Cs2TeI3Cl3 [Fmm2] | DFT-PBEsol | mean electronic relative permittivity 4.474 | long-wavelength refractive index (mean over directions) 2.115